{"compound": "HgZn3S4", "space_group": "P3m1", "system": "-0.75% biaxial strain in the (0001) plane", "method": "PET-OMat-S (machine-learned potential)", "energy relative to the unstrained cell [meV/atom]": 0.907, "mean in-plane stress, positive in tension [GPa]": -0.906}
{"compound": "Sr₂ZrSnO₆", "space_group": "I4/m, #87", "system": "(110) biaxial strain, ε = +1%", "method": "rigid-ion Morse (force field)", "energy relative to the unstrained cell [meV/atom]": 3.065, "mean in-plane stress, positive in tension [GPa]": 3.473}
{"compound": "BiSb₃S₂Te₄", "space_group": "R3m, #160", "system": "(001) biaxial strain, ε = -1.2%", "method": "PBE+D3(BJ)", "energy relative to the unstrained cell [meV/atom]": 1.994, "mean in-plane stress, positive in tension [GPa]": -0.949}
{"compound": "strontiofluorite (strontium fluoride)", "system": "(110) biaxial strain, ε = -0.5%", "method": "WC", "energy relative to the unstrained cell [meV/atom]": 0.348, "mean in-plane stress, positive in tension [GPa]": -0.713}